Computed values

Formula; Space group; Case; Theory; Result
IMoP; P6̄m2, hexagonal; -; RPBE; "D(E) averaged from about 0.2 eV below to about 0.2 eV above EF 0.746 states/eV per atom; spin polarization near EF 58.37 %; largest on-site spin moment 1.508 Bohr magnetons"
full-Heusler InNi₂Ti; -; -; LAK; "D(E) averaged from about 0.2 eV below to about 0.2 eV above EF 0.846 states/eV per atom; average vF 3.019 10⁵ m/s"
hcp Ag; -; -0.75% (112̄0) biaxial strain; LDA; "D(E) averaged from about 0.2 eV below to about 0.2 eV above EF 0.292 states/eV per atom; average vF 12.92 10⁵ m/s"
HgIn; R3̄m, rhombohedral; -1.2% (0001) biaxial strain; r²SCAN+SOC; "D(E) averaged from about 0.2 eV below to about 0.2 eV above EF 0.401 states/eV per atom; average vF 12.88 10⁵ m/s; mean in-plane stress σ∥ (positive = tensile) -0.566 GPa"
AgW₄; Fmmm, orthorhombic; -; PBEsol; D(E) averaged from about 0.2 eV below to about 0.2 eV above EF 0.547 states/eV per atom
As₂HfMg; R3̄m, rhombohedral; -; LDA; "D(E) averaged from about 0.2 eV below to about 0.2 eV above EF 0.197 states/eV per atom; average vF 6.472 10⁵ m/s"
S₂SnZn; P4/nmm, tetragonal; under 2 GPa; rev-vdW-DF2; D(E) averaged from about 0.2 eV below to about 0.2 eV above EF 0.245 states/eV per atom
BiC₂Nb; P6₃mc, hexagonal; -; rev-vdW-DF2; D(E) averaged from about 0.2 eV below to about 0.2 eV above EF 0.182 states/eV per atom